Co₂MnSn(100) with a NbAu₂(112̄0) overlayer | r²SCAN+rVV10 | separation work 3.84 J m-2 | minimum distance across the interface d_min 2.34 Å | V_CPD 0.651 eV
TiNiSn(100)/MgSe(100) heterojunction | r²SCAN+rVV10 with HSE06 band edges | valence band offset E_v(TiNiSn) − E_v(MgSe) 1.54 eV | conduction band offset E_c(TiNiSn) − E_c(MgSe) -0.397 eV
AgGaS₂(110)/ZnF₂(110) heterojunction | r²SCAN+rVV10 with HSE06 band edges | valence band offset E_v(AgGaS₂) − E_v(ZnF₂) 3.82 eV | conduction band offset E_c(AgGaS₂) − E_c(ZnF₂) -0.0661 eV
Ag(111)/LaOCl(001) (matlockite structure) interface | r²SCAN+rVV10 (remark: this method failed a lab check: a work of adhesion's change between two substrates) | ideal work of separation (W_sep) 0.390 J m-2 | adhesion work (no more than twice the surface energy of the metal) 0.390 J m-2 | Young–Dupré contact angle 133 °
1L-BiClTe/1L-MoSe₂ | HSE06 with r²SCAN's spin-orbit shift | calculated energy gap of MoSe₂ 1.79 eV | calculated energy gap of BiClTe 1.54 eV
Ag(111)/Li₃P(101̄0), lattice match 4 | r²SCAN+rVV10 with HSE06 band edges (remark: this method failed a lab check: a barrier's change between two metals on one substrate) | electron Schottky barrier 0.183 eV | hole Schottky barrier 1.10 eV
MoSe₂(0001) with a RbIO₃(112̄0) overlayer | r²SCAN+rVV10 | separation work 0.254 J m-2 | minimum distance across the interface d_min 2.92 Å | interfacial dipole energy 0.0586 eV
Fm-3m NaF(100) on Fm-3m CaO(100) | r²SCAN+rVV10 with HSE06 band edges | valence band offset E_v(NaF) − E_v(CaO) -3.53 eV | conduction band offset E_c(NaF) − E_c(CaO) -0.00542 eV
Ta(110)/La₂GeI₂(0001) | r²SCAN+rVV10 with HSE06 band edges (remark: this method failed a lab check: a barrier's change between two metals on one substrate) | electron Schottky barrier -0.0768 eV | hole Schottky barrier 0.712 eV
P4/nmm BiOBr(001) on F-43m GaAs(110), fit 2 | r²SCAN+rVV10 | separation work 0.242 J m-2 | minimum distance across the interface d_min 3.38 Å | interfacial dipole energy -0.145 eV
hexagonal BN(0001) with a LiC(101) overlayer | r²SCAN+rVV10 | separation work 0.291 J m-2 | minimum distance across the interface d_min 2.73 Å | interfacial dipole energy 0.266 eV
Fm-3m KF(100) on I4/mmm Ca4Sb2O(001) | r²SCAN+rVV10 | separation work 0.432 J m-2 | minimum distance across the interface d_min 2.27 Å | interfacial dipole energy -3.02 eV